trigonal CrHfN₃W (space group P3m1) / TM / enthalpy of formation -0.73 eV atom⁻¹
tetragonal KLi₂RbTe₂ (space group P4mm) / rev-vdW-DF2 / average volume per atom 30.8 Å³/atom
AuAgBi4 (space group P4/mmm) / DFT-HSE06 / enthalpy of formation 0.04 eV atom⁻¹
trigonal Nb₂S₂Se₄Ta (space group P3m1) / optB88-vdW / mean density of states in a window of roughly ±0.2 eV centred on EF 0.630 states/eV per atom
hexagonal Al₃Sc₂Zn (space group P6₃/mmc) / PET-OMAD-S (machine-learned potential) / bulk modulus K 82 GPa
orthorhombic Co₂Ni₂SnY (space group Cmmm) / HSEsol / mean density of states in a window of roughly ±0.4 eV centred on EF 0.418 states/eV per atom / spin polarisation in the vicinity of the Fermi level -10.69 % / highest phonon frequency at q = 0 for the cell used in the calculation 304.0 cm-1 / largest on-site spin moment 1.989 μ_B / E_mix (ref. YNi₄Sn and YCo₄Sn, both Cmmm) 15.92 meV per atom
BaLaAgO4 (space group I4mm) / DFT-r2SCAN / lowest optical phonon frequency at Γ (imaginary shown as negative) -39.25 cm-1
tetragonal CsNa₂NbO₄ (space group I-42m), -3% biaxial strain parallel to (001) / DFT-PBEsol / lowest optical phonon frequency at Γ (imaginary shown as negative) 87.95 cm-1 / ⟨ε∞⟩ 3.039 / long-wavelength index of refraction (isotropic average) 1.743 / linear birefringence (e-ray index minus o-ray index) 0.002
orthorhombic Br₃ClCs₂F₂Se (space group Fmm2) / DFT-r2SCAN / enthalpy of formation -1.60 eV atom⁻¹
cubic BaFeO₃ (space group Pm-3m), -2.25% equibiaxial strain in (001), other strain components zero / DFT-PBEsol / average nearest-neighbor distance ⟨dNN⟩ 2.065 Å / shortest O–neighbor distance in the first coordination shell 1.899 Å / longest O–neighbour distance in the first coordination sphere 1.942 Å
1T-SnSe2 (space group P-3m1), +3% shear strain between [11-20] and [1-100] / HSE06+D3 / computed minimum direct energy gap 1.950 eV / strain energy per atom 3.560 meV per atom / τ 1.197 GPa; vs expt.: unstrained SnSe2 (CdI2 type, P-3m1): smallest direct gap 1.62 eV (single crystal, 300 K, forbidden direct transitions, optical absorption edge)
inverse Heusler CoFe₂Si (space group F-43m), +1.5% biaxial strain parallel to (001) / PET-OMat-S (machine-learned potential) / lowest optical phonon frequency at Γ (imaginary shown as negative) 244.5 cm-1
AlAs, +2% biaxial strain parallel to (111) / MACE-MPA-0+D3(BJ) (machine-learned potential) / strain energy per atom 9.537 meV per atom / average in-plane normal stress (+ tensile, − compressive) 3.288 GPa
hexagonal BiInNi (space group P6₃mc) / DFT-PBEsol (remark: without LO-TO splitting) / highest-frequency Γ mode without LO–TO splitting 186 cm-1
half-Heusler GePtTi (space group F-43m), ε_[110] = -0.75%, uniaxial / B1WC / computed electronic band gap 1.75 eV
orthorhombic AlMoN₂Ti₂ (space group Imm2), P = 8 GPa / DFT-r2SCAN (remark: without LO-TO splitting) / highest-frequency Γ mode without LO–TO splitting 701 cm-1